Calculated properties

Formula & Symmetry & Case & Method & Result \\
\hline
MnFe3Al2 & #65 & (010) facet, FeAl termination above MnFe & r²SCAN & magnetic moment within the atomic spheres of the uppermost Fe atoms 2.75 μ_B; magnetic moment within the atomic spheres of the uppermost Mn atoms 3.11 μ_B \\
Ba3CrO5 & I4/mcm & (101) surface, ending in half a plane of O over O and Ba & r2SCAN+U & magnetic moment within the atomic spheres of the uppermost Cr atoms 1.48 μ_B \\
Sc8CoNi2 & #12 & (010) facet, Sc8CoNi2 termination above Sc8CoNi2 & r²SCAN & magnetic moment within the atomic spheres of the uppermost Co atoms 0.12 μ_B \\
La5Ir2O12 & #12 & (11-2) facet, O termination above IrO4 & r²SCAN & magnetic moment within the atomic spheres of the uppermost Ir atoms 0.70 μ_B \\